DFT results

With HSEsol, we obtain for YGa3 intermetallic in Pm-3m, no. 221 (on the lattice of YAl3) a theoretical band gap of 0.00 eV. Calculations on HfTiMoPt in P4mm with RPA@r2SCAN yield a formation energy of -0.60 eV/atom. With BEEF-vdW, we obtain for Zn5S2Te3 in R3m (remark: doubtful: it includes the strain energy of another functional's geometry) a formation energy of -0.55 eV/atom. With AM05, we obtain for CaAgZnAl2 intermetallic in Imm2, no. 44 a volume of 19.4 Å³/atom.